Simulation summary

clean TiN(100) surface, surface Ti atom (bonded to 5 N, and to 2 C of the adsorbate; 0.1 Å below the adsorbate-free surface's top heavy atom) beside intact adsorbed thiophene, 0.86 nm⁻² coverage by r²SCAN+rVV10 -> minimum Ti–N bond length 2.06 Å, largest bonded Ti–N distance 2.13 Å, surface–adsorbate Ti–C bond length 2.75 Å